First-principles data

1. Al3GdCaO7 in P21: r2SCAN number of 2p electrons per oxygen atom in filled states 5.2, oxygen 2p band centre (filled states only, valence band top at zero) -1.85 eV
2. BiGaSe3O9 in P212121: r2SCAN number of 4p electrons per gallium atom in filled states 0.8, gallium 4p band centre (filled states only, valence band top at zero) -4.76 eV, number of 4p electrons per selenium atom in filled states 2.1, selenium 4p band centre (filled states only, valence band top at zero) -4.68 eV, number of 2p electrons per oxygen atom in filled states 4.9, oxygen 2p band centre (filled states only, valence band top at zero) -2.63 eV